an extra Rh atom in phosphosilicate glass with one P to eight Si, charge +1, mean over cells' lowest sites; r2SCAN (remark: the glass is a bond-switching model); Bader charge of Rh 0.76 e; net spin magnetization 2 Bohr magnetons
Nb2N (P-31m), Rh_i migration; r2SCAN; rhodium Bader net charge in the minimum-energy state -1.08 e; local magnetic moment on Rh in the most stable configuration 0 Bohr magnetons; relaxation volume in the lowest-energy state 15.5 Å³; nearest rhodium-niobium separation in the lowest-energy state 2.41 Å; nearest rhodium-nitrogen separation in the lowest-energy state 2.62 Å
Ta (Im-3m), Rh on Ta's site; r2SCAN; Bader charge on Rh -1.48 e; local magnetic moment on Rh 0 Bohr magnetons; relaxation volume -5.7 Å³; shortest rhodium-tantalum distance 2.83 Å
Ni2Al3 (P-3m1), Rh migration by the vacancy mechanism, on Ni's site, paired with a vacancy of Ni; r2SCAN; rhodium Bader net charge in the minimum-energy state -3.75 e; local magnetic moment on Rh in the most stable configuration 0 Bohr magnetons; relaxation volume in the lowest-energy state 3.4 Å³; nearest rhodium-aluminum separation in the lowest-energy state 2.44 Å; nearest rhodium-nickel separation in the lowest-energy state 2.77 Å
amorphous MgSiO3 with one added Rh atom, charge: +1, configurational average over supercells; r2SCAN (remark: a learned potential made the glass); Bader charge of Rh at the transition state of migration 0.49 e; total spin magnetic moment at the top of the migration barrier 1 Bohr magnetons; closest-atom distance from Rh in the transition-state configuration for migration 2.09 Å; strain energy of the amorphous host at the migration saddle point 1.14 eV
Rh2Si (Pnma), Co2Si-type structure, axes b < a < c; r2SCAN; Rh Bader charge (5 Si, 8 Rh coordination) -0.39 e; Bader atomic charge on Si, site with 9 Rh neighbours 1.05 e; Rh Bader charge (4 Si, 8 Rh coordination) -0.66 e
HfN (Fm-3m), point defect Rh_Hf; r2SCAN; Bader charge on Rh -0.14 e; local magnetic moment on Rh 0 Bohr magnetons; relaxation volume 4.1 Å³; shortest rhodium-nitrogen distance 2.06 Å; shortest rhodium-hafnium distance 2.54 Å
excess Rh atom dissolved in OSG (SiCOH) with 1 methyl : 3 Si, charge: 0, configurational average over supercells; r2SCAN (remark: the glass is a bond-switching model); Bader charge of Rh at the transition state of migration 0.13 e; total spin magnetic moment at the top of the migration barrier 1 Bohr magnetons; closest-atom distance from Rh in the transition-state configuration for migration 1.77 Å; strain energy of the amorphous host at the migration saddle point 0.62 eV
TiAl3 (I4/mmm), Rh on Al's site, the lowest of the inequivalent sites; r2SCAN; Bader charge on Rh -2.66 e; local magnetic moment on Rh 0 Bohr magnetons; relaxation volume -2.0 Å³; shortest rhodium-aluminum distance 2.66 Å; shortest rhodium-titanium distance 2.85 Å
an extra Rh atom in amorphous GeO2, charge +1, mean over cells; r2SCAN (remark: a learned potential made the glass); Bader charge of Rh at the transition state of migration 0.69 e; total spin magnetic moment at the top of the migration barrier 1 Bohr magnetons; closest-atom distance from Rh in the transition-state configuration for migration 2.12 Å; strain energy of the amorphous host at the migration saddle point 0.85 eV